Calculated properties

ThSi2-type YSi2 (I4_1/amd, #141), Sb at the Si position, on 1 of 36 sublattice sites by vdW-DF-cx → average DOS within approximately ±0.4 eV of the Fermi level 0.417 states/eV per atom
SnTe2 (P6_3mc, #186), Sb at the Te position (site 1 of 2), on 1 of 16 sublattice sites by HSE06 hybrid DFT → average DOS within approximately ±0.4 eV of the Fermi level 0.388 states/eV per atom
MgNi2Ga (P4/mmm, #123), (110) surface, thickness t = 8.3 Å by GGA-PBEsol → γ_surf 1.31 J m-2
BaIrGe (P4/nmm, #129) by r2SCAN-L → average DOS within approximately ±0.2 eV of the Fermi level 0.651 states/eV per atom
GeI2 (R-3m), sheet, 3 layers by r2SCAN+rVV10 → effective mass of electrons 0.23 m0
K2InBiCl6 (R3), neutral K interstitial, 30-atom cell by r2SCAN meta-GGA → maximum atomic displacement in the host lattice 0.755 Å
Y4CNO2 (I4/mmm), neutral N-on-C antisite, 32-atom cell by GGA-PBEsol → average DOS within approximately ±0.4 eV of the Fermi level 0.214 states/eV per atom
CaLa4Te5 (I4/mmm, #139) by PET-MAD-S 1.6 (machine-learned potential) → frequency of the lowest Γ-point optical mode (negative values denote imaginary frequencies) 21.31 cm^-1
Ti2Ge (P4/nmm, #129), (001) surface, thickness t = 14.2 Å by r2SCAN meta-GGA → work function Φ 3.66 eV
TaAsTe (Immm, #71) by PET-OMAD-S (machine-learned potential) → cell volume per atom 20.5 Å³ per atom
Cu2Ge3O8 (C2/m, #12), (100) surface, thickness t = 9.6 Å by r2SCAN meta-GGA (remark: not the ground state) → net magnetic moment μ 0.15 μ_B/atom
Cd5Hg2S6Se (Imm2, #44), Ga at the Cd position (site 3 of 5), on 1 of 10 sublattice sites by GGA-PBEsol → calculated electronic gap between occupied and empty levels 0.000 eV
ordered CdSe0.6Te0.4 (R3m, #160), (010) surface, thickness t = 4.4 Å by SOGGA → CBM depth below vacuum 3.61 eV
ordered BaGa1.5Al0.5 (Fmmm, #69), neutral missing Ba atom (next to 2 Al and 10 Ga), 24-site supercell, all Δμ = 0 relative to the elemental phases by r2SCAN+SOC (remark: doubtful: it includes the strain energy of another functional's geometry) → ΔE_f 3.31 eV
Cd3Zn3STe5 (P1, #1), neutral missing Te atom (site 5 of 5), 24-site supercell, all Δμ = 0 relative to the elemental phases by HSE06 hybrid DFT (remark: doubtful: it includes the strain energy of another functional's geometry) → ΔE_f 2.72 eV
RbO3 (P2_1/c, #14), (001) surface, thickness t = 3.7 Å by GGA-PBEsol → IP 3.99 eV
WC-type NbN (P-6m2, #187), Re at the Nb position, on 1 of 18 sublattice sites by HISS → average DOS within approximately ±0.4 eV of the Fermi level 0.080 states/eV per atom
MgHgZnS3 (Imm2), (100) surface, 7.9 Å film by PBEsol+D3(BJ)+U (remark: doubtful: it includes the strain energy of another functional's geometry) → γ_surf 0.65 J m-2
MnFeSi2 (P2_1, #4) by GGA-PBEsol → calculated bandgap energy 0.00 eV
Sc2NbPt9 (P4/mmm, #123), Ni at the Pt position (site 2 of 4), on 1 of 18 sublattice sites by GGA-PBEsol → energy of substitution 0.74 eV
TlHfS2F (P2_1/m, #11), (100) surface, thickness t = 15.0 Å by r2SCAN meta-GGA → γ_surf 0.16 J m-2
Ca2Pd2Bi (P4/mbm, #127), (100) surface, thickness t = 11.6 Å by r2SCAN+rVV10+SOC → γ_surf 0.99 J m-2
Ti5Ge3N (P63/mcm) by vdW-DF3-opt1 → average DOS within approximately ±0.4 eV of the Fermi level 0.585 states/eV per atom
Y4RuCu2Zn (R-3m, #166) by MACE-MPA-0 (machine-learned potential) (remark: without LO-TO splitting) → ω_max(Γ) 148 cm^-1